Calculated properties

Calculations on HCOOH* dissociation to COOH* and H* on the Ru(0001) surface at a Cp precoverage of 1.9 nm⁻² (1.59 nm² surface supercell) with harmonic transition-state theory on rev-vdW-DF2 (remark: this method missed its lab check on clean surfaces' barriers; any barrier to entering the layer is left out) yield a log10 of the reactive sticking probability at 300 °C, assuming no blocking by the layer of 0.0.

Calculations on CH<sub>3</sub>CH<sub>2</sub>I* → C<sub>2</sub>H<sub>5</sub>* + I* on EtCp-precovered Mo(110) (2.3 EtCp/nm²) (1.75 nm² surface supercell) with harmonic transition-state theory on optB88-vdW//rev-vdW-DF2 (remark: the same calculation in rev-vdW-DF2 missed its lab check on clean surfaces' barriers; the barrier may be too high, as the path starts above the reactants' lowest state; the barrier may be too low, as DFT didn't follow the whole path; any barrier to entering the layer is left out) yield a log10 of the reactive sticking probability at 300 °C, assuming no blocking by the layer of 0.0.